Relaxed structures from a DFT study of an O dangling bond (backed by one Si) near the interface of SiO2 on Si0.5Ge0.5(001) strained to Si

They can include metastable forms and reference structures, such as a clean host or a free molecule. Learned potentials proposed many of the starting structures, and made any amorphous part.

A reaction's end (Ge44H8O69Si89), relaxed in r2SCAN:
210
Lattice="10.8886 0 0 0 10.8886 0 0.5626 0.159 30.5215" pbc="T T T"
O 2.864 8.168 0.136
O 8.366 2.678 0.268
Si 4.391 4.138 0.614
Si 1.692 7.092 0.582
Si 3.939 9.328 0.621
Si 1.319 1.255 0.701
Si 9.14 9.114 0.737
Si 7.275 1.548 0.779
Si 7.5 7.358 0.759
Si 9.415 3.801 0.873
Si 2.797 5.393 1.856
Ge 5.618 8.235 1.942
Si 8.287 5.509 2.022
Ge 0.135 8.235 1.959
Si 2.812 10.889 1.996
Ge 5.707 2.805 2.053
Si 8.278 10.823 2.12
Ge 0.096 2.638 2.172
Ge 4.201 6.764 3.299
Ge 4.213 1.391 3.364
Si 1.53 4.086 3.389
Ge 9.71 6.8 3.432
Si 1.488 9.56 3.421
Si 7 4.165 3.486
Si 6.878 9.555 3.485
Ge 9.617 1.268 3.561
Si 2.873 8.179 4.734
Si 2.882 2.769 4.788
Ge 0.17 5.399 4.848
Ge 5.541 5.441 4.84
Si 8.304 8.197 4.798
Si 8.315 2.768 4.855
Ge 0.144 10.811 4.928
Ge 5.53 10.9 4.871
Ge 1.547 1.385 6.224
Ge 6.961 1.397 6.248
Si 4.185 4.086 6.241
Ge 1.568 6.82 6.21
Ge 6.971 6.827 6.223
Si 4.152 9.511 6.215
Si 9.662 4.07 6.255
Si 9.61 9.489 6.273
Si 2.864 5.426 7.643
Si 8.298 5.41 7.618
Ge 0.148 8.171 7.639
Ge 5.574 8.216 7.633
Si 2.838 10.855 7.625
Si 8.288 10.869 7.644
Ge 0.157 2.745 7.664
Ge 5.582 2.775 7.656
Ge 4.181 1.358 9.014
Ge 9.649 6.767 9.029
Si 1.51 9.529 9.044
Ge 9.634 1.35 9.065
Si 1.544 4.084 9.054
Si 6.983 4.096 9.058
Ge 4.203 6.81 9.058
Si 6.948 9.55 9.052
Si 2.887 2.746 10.443
Si 2.853 8.21 10.449
Si 8.3 8.171 10.392
Ge 5.553 10.894 10.448
Si 8.304 2.756 10.47
Ge 5.603 5.42 10.47
Ge 11.031 5.385 10.454
Ge 11.024 10.843 10.475
Ge 1.54 6.782 11.844
Si 9.597 9.481 11.817
Ge 1.563 1.358 11.85
Ge 6.917 1.403 11.876
Si 4.223 4.072 11.865
Si 9.663 4.066 11.881
Ge 7.008 6.816 11.865
Si 4.17 9.571 11.854
Ge 10.96 8.117 13.212
Ge 5.587 8.245 13.195
Si 8.224 10.806 13.175
Ge 11.071 2.727 13.259
Si 2.911 5.414 13.251
Si 8.342 5.415 13.283
Si 2.866 10.888 13.319
Ge 5.562 2.794 13.372
Ge 9.614 1.246 14.504
Si 1.594 4.074 14.647
Ge 4.273 6.849 14.62
Si 1.463 9.444 14.555
Si 7.024 4.145 14.739
Si 6.915 9.537 14.668
Ge 4.175 1.391 14.82
Ge 9.643 6.774 14.759
Si 10.939 10.714 15.866
Si 8.38 2.655 15.962
Si 2.81 8.168 15.965
Ge 11.131 5.378 16.089
Ge 5.819 5.705 16.115
Si 8.261 8.227 16.076
Si 3.026 2.992 16.209
Ge 5.62 10.883 16.176
O 1.081 0.863 16.606
Si 10.085 3.598 17.247
Si 7.322 1.159 17.413
Si 4.239 4.593 17.35
Si 1.838 6.573 17.383
Si 3.984 9.6 17.364
Si 9.437 9.739 17.36
Si 0.814 1.998 17.731
O 2.305 2.654 17.702
Ge 6.942 7.174 17.771
O 3.075 5.627 17.902
O 8.421 10.923 17.909
H 3.068 10.553 18.052
O 5.021 3.959 18.631
H 9.659 3.989 18.602
O 6.819 1.997 18.72
O 1.121 7.201 18.703
O 10.002 8.95 18.688
Si 5.341 8.54 18.891
O 0.372 1.233 19.086
Si 6.335 3.396 19.376
O 7.557 4.47 19.404
O 9.604 6.393 19.437
Si 10.642 7.65 19.427
Si 8.022 6.02 19.643
O 5.968 9.814 19.745
O 4.742 7.511 20.029
Si 10.942 1.199 20.663
O 5.883 3.104 20.883
O 11.039 8.097 20.927
O 9.345 1.116 20.994
O 7.771 6.319 21.235
Si 5.659 10.373 21.24
O 4.695 0.775 21.282
O 0.659 2.547 21.295
O 0.723 10.728 21.258
O 3.293 2.941 21.476
Si 4.551 7.644 21.639
Si 4.756 2.328 21.735
Si 10.96 9.385 21.897
O 7.061 10.824 21.888
O 1.591 4.895 21.971
O 3.033 7.214 21.99
O 4.904 9.18 22.047
Si 8.616 0.207 22.136
Si 1.846 3.285 22.104
O 9.388 9.675 22.192
O 5.542 6.672 22.454
Si 7.036 6.111 22.673
Si 2.358 6.019 22.853
O 7.008 4.554 23.139
O 5.25 2.512 23.265
O 0.845 9.074 23.267
O 8.777 0.963 23.552
O 1.891 2.757 23.631
O 3.544 5.233 23.61
O 7.727 6.968 23.865
O 1.376 6.627 23.978
Si 6.227 3.499 24.104
H 1.103 2.675 24.17
Si 0.701 8.008 24.469
H 1.09 0.446 24.595
O 10.047 7.716 24.761
H 11.286 0.491 24.854
O 7.248 2.572 24.946
Si 8.127 1.22 25.004
O 5.367 4.339 25.182
Si 3.968 5.14 25.155
Si 8.601 7.211 25.206
O 7.239 10.814 25.439
O 4.163 6.629 25.751
O 1.387 8.586 25.794
O 2.785 4.368 25.918
O 9.369 1.468 26.013
O 8.727 5.805 26.019
O 7.985 8.366 26.172
O 5.471 8.88 26.242
Si 6.929 9.569 26.439
H 2.862 10.567 26.372
O 0.797 2.728 26.603
Si 4.597 7.674 26.903
Si 2.174 9.406 26.943
Si 10.211 2.257 27.141
Si 2.079 3.589 27.118
O 9.405 3.62 27.504
Si 9.006 5.198 27.497
O 3.282 8.367 27.555
O 3.17 2.608 27.8
O 5.344 4.155 27.916
O 6.985 10.185 27.943
O 5.458 6.839 28.004
O 1.12 9.927 28.061
O 5.427 1.453 28.239
O 1.634 4.699 28.195
O 10.236 6.05 28.157
O 10.43 1.201 28.355
O 7.651 5.363 28.357
Si 4.611 2.824 28.5
Si 6.06 5.454 28.595
Si 6.194 0.238 28.999
Si 0.593 5.547 29.076
Si 11.059 10.763 29.069
O 9.924 9.772 29.683
O 1.422 6.751 29.769
O 5.122 10.214 29.808
H 7.761 7.277 29.852
O 7.261 0.927 29.989
O 4.449 3.126 30.088
H 2.438 2.324 30.222
O 10.859 4.551 30.168
O 5.766 5.39 30.197
O 0.991 0.324 30.382

A reaction's end (Ge44H8O69Si89), relaxed in r2SCAN:
210
Lattice="10.8886 0 0 0 10.8886 0 0.5626 0.159 30.5215" pbc="T T T"
O 2.864 8.167 0.133
O 8.368 2.674 0.271
Si 4.393 4.138 0.613
Si 1.693 7.089 0.578
Si 3.939 9.327 0.618
Si 1.315 1.256 0.703
Si 9.134 9.113 0.742
Si 7.277 1.545 0.782
Si 7.496 7.355 0.761
Si 9.414 3.8 0.876
Si 2.799 5.394 1.856
Ge 5.616 8.236 1.943
Si 8.284 5.507 2.024
Ge 0.134 8.232 1.956
Si 2.81 10.888 1.993
Ge 5.707 2.803 2.052
Si 8.278 10.822 2.126
Ge 0.098 2.642 2.176
Ge 4.2 6.765 3.3
Ge 4.211 1.39 3.363
Si 1.531 4.089 3.391
Ge 9.709 6.8 3.432
Si 1.486 9.558 3.419
Si 6.998 4.163 3.487
Si 6.875 9.555 3.488
Ge 9.619 1.269 3.562
Si 2.871 8.179 4.735
Si 2.882 2.77 4.789
Ge 0.169 5.401 4.849
Ge 5.54 5.441 4.841
Si 8.303 8.197 4.799
Si 8.314 2.768 4.856
Ge 0.145 10.81 4.928
Ge 5.528 10.901 4.872
Ge 1.546 1.385 6.224
Ge 6.959 1.397 6.249
Si 4.184 4.087 6.242
Ge 1.566 6.822 6.212
Ge 6.97 6.827 6.224
Si 4.151 9.511 6.216
Si 9.661 4.071 6.256
Si 9.609 9.49 6.274
Si 2.863 5.428 7.644
Si 8.298 5.411 7.619
Ge 0.147 8.172 7.641
Ge 5.574 8.217 7.633
Si 2.837 10.856 7.626
Si 8.287 10.87 7.645
Ge 0.156 2.746 7.664
Ge 5.581 2.777 7.657
Ge 4.179 1.359 9.015
Ge 9.648 6.769 9.031
Si 1.508 9.532 9.046
Ge 9.633 1.352 9.066
Si 1.543 4.085 9.055
Si 6.982 4.098 9.059
Ge 4.202 6.811 9.059
Si 6.947 9.552 9.053
Si 2.885 2.748 10.444
Si 2.853 8.213 10.449
Si 8.299 8.173 10.394
Ge 5.552 10.895 10.449
Si 8.303 2.758 10.471
Ge 5.602 5.422 10.471
Ge 11.03 5.386 10.455
Ge 11.023 10.846 10.476
Ge 1.539 6.784 11.843
Si 9.596 9.483 11.818
Ge 1.561 1.36 11.853
Ge 6.916 1.405 11.876
Si 4.221 4.074 11.865
Si 9.661 4.068 11.882
Ge 7.007 6.818 11.867
Si 4.169 9.574 11.854
Ge 10.96 8.12 13.21
Ge 5.587 8.25 13.197
Si 8.223 10.808 13.177
Ge 11.068 2.729 13.262
Si 2.91 5.417 13.251
Si 8.341 5.417 13.284
Si 2.865 10.89 13.32
Ge 5.562 2.796 13.371
Ge 9.609 1.248 14.508
Si 1.591 4.078 14.646
Ge 4.271 6.853 14.619
Si 1.46 9.447 14.556
Si 7.023 4.146 14.739
Si 6.915 9.541 14.672
Ge 4.175 1.393 14.821
Ge 9.644 6.779 14.758
Si 10.938 10.718 15.869
Si 8.375 2.658 15.968
Si 2.807 8.171 15.964
Ge 11.13 5.383 16.089
Ge 5.82 5.71 16.111
Si 8.266 8.232 16.078
Si 3.025 2.997 16.206
Ge 5.619 10.886 16.181
O 1.084 0.871 16.598
Si 10.084 3.604 17.246
Si 4.238 4.599 17.343
Si 7.32 1.162 17.424
Si 1.837 6.577 17.384
Si 3.984 9.597 17.364
Si 9.44 9.744 17.369
Si 0.815 2.005 17.725
O 2.306 2.66 17.7
Ge 6.951 7.17 17.768
O 3.075 5.631 17.9
O 8.42 10.926 17.915
H 3.07 10.546 18.061
O 5.023 3.962 18.619
H 9.661 3.995 18.602
O 6.817 1.998 18.734
O 1.122 7.203 18.707
O 10.003 8.954 18.696
Si 5.348 8.534 18.883
O 0.37 1.235 19.077
Si 6.329 3.401 19.38
O 7.556 4.47 19.412
Si 10.647 7.656 19.437
O 9.608 6.399 19.452
Si 8.025 6.02 19.648
O 5.973 9.811 19.731
O 4.757 7.503 20.025
Si 10.934 1.213 20.653
O 5.853 3.126 20.883
O 11.056 8.107 20.935
O 9.335 1.129 20.976
O 4.694 0.783 21.247
O 7.77 6.32 21.238
Si 5.655 10.38 21.22
O 0.646 2.568 21.276
O 0.713 10.746 21.255
O 3.271 2.927 21.523
Si 4.558 7.644 21.632
Si 4.746 2.326 21.739
Si 10.95 9.403 21.894
O 7.05 10.839 21.875
O 1.575 4.9 22.001
O 3.039 7.211 21.979
O 4.9 9.186 22.03
Si 8.607 0.214 22.114
Si 1.817 3.286 22.125
O 9.37 9.676 22.154
O 5.546 6.682 22.462
Si 7.037 6.112 22.677
Si 2.36 6.031 22.859
O 7.007 4.554 23.141
O 5.266 2.495 23.263
O 0.808 9.125 23.288
O 8.78 0.959 23.533
O 1.816 2.735 23.646
O 3.542 5.236 23.613
H 3.385 10.689 23.676
H 3.075 0.428 23.925
O 7.735 6.966 23.867
O 1.396 6.673 23.98
Si 6.236 3.487 24.102
H 1.056 2.804 24.226
Si 0.7 8.041 24.478
O 10.055 7.71 24.778
O 7.265 2.566 24.942
Si 8.144 1.211 24.991
O 5.365 4.32 25.18
Si 3.975 5.135 25.156
Si 8.605 7.205 25.211
O 7.257 10.808 25.435
O 4.179 6.621 25.753
O 1.384 8.63 25.798
O 2.785 4.368 25.916
O 9.4 1.455 25.985
O 8.727 5.794 26.018
O 7.987 8.357 26.179
O 5.475 8.882 26.24
Si 6.936 9.567 26.437
H 2.86 10.595 26.432
O 0.81 2.715 26.589
Si 4.606 7.673 26.902
Si 2.179 9.414 26.966
Si 10.223 2.243 27.125
Si 2.087 3.58 27.116
O 9.415 3.606 27.489
Si 9.011 5.184 27.493
O 3.287 8.358 27.551
O 3.18 2.601 27.793
O 5.346 4.157 27.915
O 6.989 10.186 27.941
O 5.472 6.84 28.004
O 10.242 6.037 28.15
O 1.125 9.905 28.099
O 5.437 1.454 28.242
O 1.634 4.681 28.198
O 10.437 1.19 28.342
O 7.659 5.347 28.358
Si 4.617 2.823 28.499
Si 6.068 5.452 28.595
Si 6.199 0.235 29
Si 0.596 5.538 29.075
Si 11.052 10.758 29.079
O 9.909 9.774 29.688
O 1.428 6.742 29.764
O 5.123 10.212 29.805
H 7.76 7.274 29.854
O 7.265 0.92 29.994
O 4.447 3.128 30.086
H 2.435 2.314 30.215
O 10.857 4.55 30.17
O 5.77 5.388 30.197
O 0.966 0.332 30.399

A reaction's end (Ge44H8O69Si89), relaxed in r2SCAN:
210
Lattice="10.8886 0 0 0 10.8886 0 0.5626 0.159 30.5215" pbc="T T T"
O 2.86 8.165 0.133
O 8.369 2.673 0.269
Si 4.393 4.145 0.626
Si 1.687 7.089 0.58
Si 3.935 9.323 0.621
Si 1.313 1.256 0.709
Si 9.131 9.116 0.744
Si 7.275 1.548 0.782
Si 7.495 7.355 0.761
Si 9.42 3.797 0.87
Si 2.794 5.397 1.862
Ge 5.615 8.233 1.945
Si 8.29 5.507 2.019
Ge 0.132 8.236 1.957
Si 2.81 10.887 1.996
Ge 5.71 2.807 2.058
Si 8.274 10.824 2.127
Ge 0.096 2.64 2.181
Ge 4.199 6.766 3.304
Ge 4.212 1.391 3.363
Si 1.53 4.088 3.395
Ge 9.709 6.8 3.432
Si 1.486 9.558 3.423
Si 7.004 4.166 3.488
Si 6.873 9.554 3.489
Ge 9.616 1.269 3.566
Si 2.871 8.18 4.738
Si 2.883 2.77 4.791
Ge 5.543 5.441 4.842
Si 8.303 8.197 4.8
Si 8.316 2.769 4.86
Ge 0.169 5.402 4.852
Ge 0.145 10.811 4.93
Ge 5.527 10.902 4.874
Ge 1.547 1.386 6.227
Si 4.187 4.087 6.243
Ge 1.567 6.822 6.214
Ge 6.971 6.828 6.226
Si 4.151 9.512 6.218
Ge 6.96 1.397 6.251
Si 9.662 4.072 6.259
Si 9.61 9.489 6.275
Si 2.865 5.428 7.645
Si 8.299 5.412 7.622
Ge 0.148 8.173 7.643
Ge 5.574 8.218 7.635
Si 2.838 10.857 7.628
Si 8.288 10.87 7.646
Ge 0.158 2.747 7.667
Ge 5.582 2.777 7.659
Ge 4.181 1.36 9.017
Ge 9.649 6.769 9.032
Si 1.51 9.532 9.048
Ge 9.634 1.352 9.067
Si 1.545 4.085 9.056
Si 6.984 4.098 9.061
Ge 4.204 6.812 9.06
Si 6.948 9.552 9.054
Si 2.888 2.749 10.446
Si 8.301 8.173 10.395
Ge 5.554 10.896 10.45
Si 8.306 2.758 10.472
Ge 5.604 5.423 10.473
Ge 11.033 5.386 10.456
Si 2.855 8.213 10.452
Ge 11.025 10.846 10.478
Ge 1.541 6.784 11.846
Si 9.598 9.483 11.819
Ge 1.565 1.361 11.853
Ge 6.918 1.405 11.877
Si 4.224 4.074 11.867
Si 9.664 4.068 11.884
Ge 7.01 6.818 11.868
Si 4.172 9.575 11.856
Ge 10.961 8.12 13.213
Ge 5.591 8.25 13.198
Si 8.225 10.808 13.177
Ge 11.073 2.73 13.262
Si 2.913 5.417 13.253
Si 8.345 5.418 13.286
Si 2.868 10.891 13.321
Ge 5.564 2.797 13.373
Ge 9.616 1.247 14.505
Si 1.595 4.078 14.65
Ge 4.274 6.854 14.62
Si 1.463 9.447 14.556
Si 7.026 4.148 14.741
Si 6.92 9.54 14.672
Ge 4.178 1.395 14.822
Ge 9.646 6.777 14.762
Si 10.942 10.718 15.869
Si 8.383 2.658 15.963
Si 2.811 8.171 15.964
Ge 11.133 5.382 16.094
Ge 5.824 5.712 16.113
Si 8.268 8.232 16.082
Si 3.028 2.996 16.21
Ge 5.623 10.887 16.177
O 1.086 0.873 16.597
Si 10.087 3.601 17.25
Si 4.241 4.601 17.345
Si 7.328 1.162 17.415
Si 1.84 6.579 17.387
Si 3.985 9.603 17.36
Si 9.445 9.744 17.371
Si 0.818 2.001 17.73
O 2.309 2.658 17.704
Ge 6.949 7.177 17.773
O 3.078 5.632 17.901
O 8.424 10.926 17.913
H 3.07 10.554 18.052
O 5.029 3.968 18.622
H 9.658 3.992 18.604
O 6.827 2.006 18.719
O 1.127 7.206 18.71
O 10.01 8.958 18.702
Si 5.34 8.54 18.886
O 0.374 1.224 19.078
Si 6.338 3.403 19.373
O 7.56 4.478 19.417
Si 10.653 7.658 19.442
O 9.612 6.403 19.45
Si 8.028 6.028 19.65
O 5.96 9.814 19.743
O 4.734 7.508 20.018
Si 10.935 1.199 20.654
O 5.869 3.105 20.872
O 11.061 8.102 20.942
O 9.336 1.111 20.974
O 7.776 6.336 21.24
Si 5.649 10.368 21.24
O 4.687 0.771 21.287
O 0.647 2.554 21.278
O 0.719 10.736 21.262
O 3.279 2.931 21.485
Si 4.543 7.634 21.628
Si 4.748 2.328 21.729
Si 10.958 9.395 21.906
O 7.052 10.821 21.884
O 1.572 4.879 22.007
O 3.025 7.199 21.979
O 4.897 9.168 22.042
Si 8.61 0.202 22.118
Si 1.83 3.268 22.114
O 9.378 9.667 22.168
O 5.531 6.653 22.437
Si 7.029 6.111 22.669
Si 2.352 6.016 22.86
O 7.024 4.55 23.124
O 5.257 2.526 23.251
O 0.82 9.117 23.302
O 8.784 0.955 23.532
O 1.866 2.691 23.625
O 3.538 5.231 23.619
O 7.687 6.968 23.878
O 1.377 6.651 23.975
Si 6.244 3.499 24.093
H 1.119 2.743 24.224
Si 0.676 8.015 24.475
O 10.021 7.697 24.729
O 7.263 2.563 24.93
Si 8.143 1.21 24.988
H 4.273 1.326 25.129
O 5.391 4.349 25.172
Si 3.981 5.131 25.157
Si 8.582 7.204 25.206
O 7.258 10.805 25.431
H 4.488 1.134 25.812
O 4.159 6.62 25.76
O 1.326 8.564 25.83
O 2.812 4.33 25.914
O 9.393 1.456 25.986
O 8.719 5.798 26.019
O 7.984 8.36 26.183
O 5.471 8.879 26.239
Si 6.93 9.569 26.436
H 2.785 10.558 26.353
O 0.806 2.714 26.584
Si 4.594 7.676 26.902
Si 2.142 9.391 26.953
Si 10.218 2.247 27.123
Si 2.08 3.58 27.117
O 9.412 3.611 27.487
Si 8.996 5.186 27.495
O 3.276 8.37 27.545
O 3.147 2.605 27.841
O 5.315 4.159 27.923
O 6.977 10.195 27.937
O 5.455 6.843 28.007
O 1.115 9.907 28.099
O 1.616 4.712 28.161
O 10.214 6.044 28.17
O 10.432 1.196 28.343
O 5.416 1.457 28.256
O 7.637 5.338 28.351
Si 4.596 2.826 28.52
Si 6.048 5.452 28.596
Si 6.191 0.238 29.003
Si 0.585 5.542 29.071
Si 11.047 10.764 29.08
O 9.903 9.781 29.691
O 1.418 6.742 29.768
O 5.122 10.208 29.809
H 7.759 7.273 29.853
O 7.259 0.925 29.994
O 4.447 3.128 30.108
H 2.434 2.321 30.23
O 10.871 4.531 30.162
O 5.761 5.393 30.2
O 0.966 0.336 30.396

A reaction's end (Ge44H8O69Si89), relaxed in r2SCAN:
210
Lattice="10.8886 0 0 0 10.8886 0 0.5626 0.159 30.5215" pbc="T T T"
O 2.865 8.153 0.138
O 8.379 2.661 0.254
Si 4.398 4.141 0.633
Si 1.693 7.078 0.589
Si 3.937 9.315 0.627
Si 1.318 1.231 0.706
Si 7.284 1.535 0.766
Si 9.448 3.777 0.84
Si 7.5 7.343 0.762
Si 9.136 9.098 0.751
Si 2.801 5.39 1.871
Ge 5.621 8.224 1.944
Ge 5.721 2.793 2.049
Si 8.313 5.49 1.996
Ge 0.139 8.225 1.964
Si 2.812 10.872 2.003
Si 8.279 10.816 2.122
Ge 0.108 2.628 2.175
Ge 4.206 6.76 3.308
Ge 4.218 1.383 3.36
Si 1.534 4.078 3.396
Ge 9.713 6.786 3.429
Si 1.49 9.548 3.43
Si 7.021 4.155 3.473
Si 6.878 9.548 3.487
Ge 9.622 1.261 3.56
Si 2.877 8.172 4.743
Si 2.89 2.762 4.79
Ge 5.558 5.431 4.832
Si 8.307 8.188 4.795
Si 8.323 2.761 4.856
Ge 0.172 5.392 4.852
Ge 0.147 10.805 4.93
Ge 5.532 10.894 4.873
Ge 1.551 1.379 6.226
Ge 6.964 1.392 6.249
Si 4.196 4.081 6.238
Ge 1.57 6.814 6.215
Ge 6.976 6.821 6.224
Si 4.155 9.507 6.22
Si 9.665 4.064 6.259
Si 9.613 9.482 6.273
Si 2.872 5.421 7.643
Si 8.303 5.406 7.621
Ge 0.151 8.167 7.643
Ge 5.579 8.211 7.634
Si 2.841 10.851 7.629
Si 8.291 10.864 7.645
Ge 0.162 2.741 7.667
Ge 5.587 2.772 7.658
Ge 4.183 1.357 9.017
Ge 9.651 6.765 9.033
Si 1.512 9.527 9.048
Ge 9.636 1.347 9.066
Si 1.55 4.081 9.055
Si 6.986 4.095 9.061
Ge 4.207 6.807 9.061
Si 6.951 9.548 9.054
Si 2.89 2.745 10.447
Si 8.303 8.17 10.396
Ge 5.555 10.893 10.449
Si 8.308 2.755 10.472
Ge 5.606 5.419 10.474
Ge 11.036 5.383 10.455
Si 2.857 8.209 10.452
Ge 11.027 10.843 10.479
Ge 1.543 6.781 11.846
Si 9.598 9.482 11.82
Ge 1.564 1.359 11.856
Ge 6.917 1.404 11.876
Si 4.225 4.072 11.869
Si 9.665 4.067 11.884
Ge 7.01 6.817 11.87
Si 4.172 9.573 11.857
Ge 10.963 8.118 13.211
Ge 5.59 8.249 13.201
Si 8.222 10.807 13.176
Ge 11.071 2.729 13.266
Si 2.913 5.415 13.255
Si 8.345 5.417 13.287
Si 2.868 10.89 13.323
Ge 5.565 2.795 13.376
Ge 9.606 1.25 14.506
Ge 4.273 6.853 14.623
Si 1.462 9.445 14.556
Si 1.595 4.078 14.653
Si 7.024 4.15 14.744
Si 6.916 9.543 14.675
Ge 4.176 1.395 14.826
Ge 9.646 6.781 14.761
Si 10.939 10.723 15.862
Si 8.377 2.66 15.97
Si 2.808 8.17 15.967
Ge 11.133 5.387 16.093
Ge 5.823 5.714 16.118
Si 8.271 8.239 16.08
Si 3.027 2.998 16.215
Ge 5.619 10.888 16.186
O 1.089 0.887 16.57
Si 10.086 3.608 17.247
Si 7.32 1.167 17.429
Si 4.241 4.602 17.353
Si 1.838 6.58 17.392
Si 3.981 9.598 17.368
Si 9.445 9.755 17.37
Si 0.813 2.002 17.715
O 2.306 2.656 17.708
Ge 6.955 7.184 17.773
O 3.078 5.635 17.908
O 8.42 10.93 17.918
H 3.064 10.548 18.058
O 5.027 3.968 18.63
H 9.665 3.997 18.605
O 6.821 2.006 18.739
O 1.126 7.209 18.714
O 10.008 8.961 18.695
Si 5.354 8.553 18.893
O 11.233 1.202 19.043
Si 6.337 3.41 19.386
O 7.563 4.481 19.411
Si 10.653 7.67 19.444
O 9.613 6.414 19.467
Si 8.029 6.032 19.65
O 5.962 9.852 19.723
O 4.79 7.529 20.056
Si 10.947 1.246 20.63
O 5.868 3.139 20.892
O 11.066 8.14 20.936
O 9.357 1.197 20.996
O 0.698 2.62 21.159
O 7.759 6.331 21.238
Si 5.662 10.429 21.213
O 4.675 0.814 21.255
O 0.719 10.785 21.256
O 3.279 2.987 21.53
Si 4.739 2.359 21.74
Si 4.596 7.689 21.662
O 7.057 10.921 21.837
O 1.614 4.992 21.898
Si 10.945 9.443 21.885
O 3.07 7.29 22.017
Si 8.614 0.266 22.11
Si 1.798 3.372 22.063
O 4.955 9.227 22.052
O 9.361 9.718 22.119
O 5.558 6.707 22.505
Si 7.051 6.123 22.687
Si 2.355 6.09 22.831
O 7.014 4.565 23.149
O 5.244 2.528 23.272
O 0.778 9.164 23.292
O 8.764 0.962 23.553
O 1.513 2.86 23.568
O 3.496 5.251 23.618
H 3.338 10.893 23.718
H 2.799 0.504 23.824
O 1.366 6.702 23.945
O 7.775 6.971 23.864
Si 6.234 3.505 24.107
H 1.968 3.265 24.313
Si 0.697 8.074 24.475
O 10.065 7.748 24.834
Si 8.114 1.207 25.004
O 7.239 2.568 24.955
O 5.362 4.362 25.171
Si 3.941 5.117 25.156
Si 8.613 7.217 25.227
O 7.205 10.803 25.422
O 2.766 4.202 25.811
O 4.059 6.57 25.839
O 1.433 8.653 25.773
O 9.345 1.429 26.029
O 8.729 5.806 26.032
O 7.961 8.361 26.18
O 5.444 8.836 26.209
Si 6.892 9.556 26.42
H 2.869 10.627 26.457
O 0.788 2.673 26.662
Si 4.565 7.662 26.924
Si 2.178 9.442 26.97
Si 10.184 2.226 27.149
Si 2.062 3.557 27.116
O 9.391 3.605 27.495
Si 8.996 5.182 27.504
O 3.275 8.39 27.583
O 3.155 2.616 27.84
O 5.316 4.165 27.924
O 6.931 10.173 27.925
O 5.452 6.845 28.018
O 1.652 4.769 28.093
O 1.094 9.921 28.077
O 10.215 6.032 28.188
O 5.416 1.462 28.255
O 10.379 1.18 28.379
O 7.636 5.346 28.357
Si 4.601 2.83 28.524
Si 6.049 5.456 28.605
Si 6.179 0.233 28.999
Si 0.606 5.53 29.056
Si 11.029 10.753 29.085
O 9.906 9.748 29.695
O 1.423 6.723 29.781
O 5.108 10.218 29.818
H 7.761 7.277 29.852
O 7.266 0.909 29.979
O 4.445 3.132 30.11
O 10.924 4.468 30.122
H 2.447 2.284 30.219
O 5.764 5.392 30.207
O 0.961 0.316 30.399
